At the PBEsol level, a 2D slab of GaTe shows a theoretical widest gap near the Fermi level of 1.521 eV and a theoretical gap between filled and empty levels of 1.521 eV.
At the PBE+D3 level, a neutral Ga antisite on the Te site (Ga_Te) in Ga₂TeSe in P6₃mc, No. 186 (32-atom simulation cell, with respect to the elemental phases) (remark: doubtful: it includes the strain energy of another functional's geometry) shows a formation energy of 1.90 eV.